Computed values

We ran LDA on tetragonal CdO2Pb in #99 (remark: doubtful: it includes the strain energy of another functional's geometry) and found that its formation energy from the elements is -1.1 eV per atom.